Calculated properties

Crystal	Symmetry	System	Theory	Theoretical E_gap [eV]
Sc2Rh4ZnIn	C2/m	-	HSE06	0.00
Rh2In3	P-3m1	(0001)-oriented surface, film thickness 16.4 Å	HSEsol	0.00
ZrSnO4	I-4m2	-	LDA	3.25
LaRhGe	C2/m	-	optPBE-vdW	0.00